First-principles data

bare Mo(110), surface Mo atom (bonded to H and 10 Mo, and to C and Pt of the adsorbate; 0.1 Å above the adsorbate-free surface's top heavy atom) beside intact adsorbed Pt(MeCp)Me3, coverage 0.89 per nm² / RPBE ΔSCF on r2SCAN+rVV10 geometries (remark: its lab check passed, but had no case like this; partly dissociated, with a bond stretched by over 18%) / binding energy of the Mo 3d5/2 photoemission line (zero at the Fermi level, calibrated using one measured line): 227.90 eV / Mo 3d5/2 chemical shift referenced to the substrate's own Mo 3d5/2 line: 0.00 eV